Calculated properties

Formula  Case  Functional  Remark  Shortest nonbonded distance from adsorbate C to surface F [Å]
pyridine adsorbed on fluorinated rutile GeO2(110), with 5.6 terminal F and 5.6 bridging F per nm²  coverage 0.93 per nm², intact  r²SCAN+rVV10  the gap nearly closes, so it's sensitive to the cell and method  2.99